crystal, system, functional, remark, result
tetragonal (P42/nmc) ZrO2 with Ba on 6.25% of the cation sites and compensating vacancies on 3.12% of the O sites, "clamped to the polar phase's (111) plane at 0% biaxial strain, in its own lowest orientation, one quasi-random Zr30Ba2O62 cell", HSE06 on r²SCAN+rVV10 geometries, "not checked against measurements; the tetragonal cell is distorted, and is tetragonal only on average", computed E_gap (counting any defect levels) 5.21 eV
amorphous Ga-Zn oxide (Ga:Zn = 5:1), "H atom (neighbours Zn at 1.64 Å (which has 3 O); nearest O at 2.26 and 2.38 Å; H at 2.12 Å) with the most spin in its sphere at an O vacancy holding two H (charge +1; as two H on metals; the missing O was bonded to 2 Ga and 2 Zn; nearest metals Ga at 2.0 Å, Zn at 2.0 Å, Zn at 2.3 Å, Ga at 2.4 Å and Ga at 3.3 Å)", LAK on r²SCAN geometries, a learned potential made the glass; this form is never the stable one in HSE06, ¹H Fermi contact hyperfine coupling 802 MHz; smallest-magnitude principal value of the ¹H hyperfine tensor 799 MHz; ¹H hyperfine coupling tensor principal component (intermediate in magnitude) 802 MHz; largest-magnitude eigenvalue of the ¹H hyperfine matrix 804 MHz
pristine Ru(0001), "N atom (in H3N2; bonded to 2 H and N, and to Ru of the surface) of the adsorbed product of the step N2H4 → NHNH2* + H* (N2H4 dissociates at a bond to H), adsorbed at an areal density of 0.99/nm²", r²SCAN+rVV10, the product may have lower forms, interatomic distance between bonded N and H atoms 1.02 Å; bond length d(N-N) 1.45 Å; N–Ru bond length to the surface 2.17 Å; z coordinate relative to the highest non-hydrogen atom of the slab without adsorbate 2.1 Å
InGaZnO4 (amorphous), "H atom (neighbours Zn at 1.85 Å (which has 4 O); nearest O at 2.37 and 2.59 Å) with the most spin in its sphere at interstitial H (charge 0; as H on metal; nearest metals Zn at 1.9 Å, In at 2.7 Å, Ga at 2.9 Å, Ga at 3.2 Å and In at 3.2 Å)", LAK on r²SCAN geometries, a learned potential made the glass; the structure isn't a minimum in HSE06; this form is never the stable one in HSE06, s contribution to the local spin moment in the PAW sphere 0.288 electrons
silicon (Si), "H_i–C_i pair, charge -1, atom: Si with 1 C at 1.88 Å and 2 Si at 2.30 to 2.31 Å, 1.9 Å from the defect", r²SCAN ΔSCF, such values missed their lab check; one k-point can split like atoms by about 0.3 eV; the frozen core may make Si's shifts 10 to 20% too large, Si 2p core-level shift relative to the perfect crystal -0.94 eV; initial-state contribution to the Si 2p core-level shift relative to the perfect crystal -0.72 eV; final-state term of the Si 2p CLS (referenced to the defect-free bulk) -0.22 eV
two-atom system of uncharged Mn and Sr in free space, lowest-energy electronic solution found, scalar-relativistic r²SCAN, -, HOMO energy at 1.2 Å -3.93 eV; HOMO energy at 1.3 Å -3.17 eV; HOMO energy at 1.4 Å -2.64 eV; HOMO energy at 1.5 Å -2.29 eV; HOMO energy at 1.6 Å -2.96 eV; HOMO energy at 1.8 Å -3.43 eV
gas-phase dissociative electron attachment e⁻ + GaMe2(nPr) → GaMe2⁻ + nPr, -, B2GP-PLYP-D3(BJ)//ωB97X-D3(BJ), not checked against measurements, thermochemical onset at 0 K 2.10 eV
cyclo[C(O)CH2CHCHCHCHCHCH]* + * → cyclo[C(O)CHCHCHCHCHCHCH]* + H* over Cu(111), -, RPBE//rev-vdW-DF2, -, ETS relative to the gas-phase reactant 2.04 eV
clean Ge(001)-(2×1) surface, "reaction AsH3(g) → AsH2* + H* (dissociative adsorption; AsH2 goes to the Si atom and H to the Ge atom) at the two atoms of one dimer (bare Ge and bare Si), 2.56 nm² slab cell", rev-vdW-DF2//r²SCAN+rVV10, r2SCAN+rVV10 missed its lab check on barriers, ΔE‡ (from the adsorbed state) 0.65 eV; relative energy of the transition state (zero = separated reactants) -0.08 eV; backward reaction barrier 1.56 eV
HfI4(ads) on clean Mo(110), "non-dissociative adsorption, θ = 0.89 nm⁻²", r²SCAN+rVV10, "partly dissociated, with a bond stretched by over 18%", shortest bond from adsorbate Hf to surface Mo 2.73 Å; shortest bond from adsorbate I to surface Mo 2.81 Å; largest change in Hf–I bond distance upon adsorption 0.502 Å
H-passivated GaN(0001) (2×2) surface with N adatoms, "reaction CH3(g) + H* → CH4(g) (abstraction by a radical) at a surface N adatom, 1.05 nm² slab cell", rev-vdW-DF2//r²SCAN+rVV10, not checked against measurements, "ΔE_rxn from the separated reactants to the separated products 0.04 eV; ΔE_rxn from the separated reactants to the adsorbed products, prior to desorption -0.05 eV; desorption energy of the gaseous product 0.09 eV"
H2S adsorbed on the clean TiC(100) surface, "coverage 0.82 per nm², reacted: split into SH (on C and Ti) and H (on C), 1 S-H bond opened", r²SCAN+rVV10, this method missed its lab check; other products may be lower, E_ads for reactive adsorption from the gas phase (negative if exothermic) -1.13 eV